HSE06 hybrid DFT gives K2TaNbO6 (I4mm) (remark: doubtful: it includes the strain energy of another functional's geometry) an enthalpy of mixing ΔH_mix from the P4mm end members KNbO3 and KTaO3 of 3.227 meV per atom.